In₈AlGaAs₁₀ [Cm, No. 8] by DFT-HSE06 (remark: doubtful: it includes the strain energy of another functional's geometry) -> ΔE_mix vs. Imm2 In₄AlAs₅ and Imm2 In₄GaAs₅ 0.159 meV per atom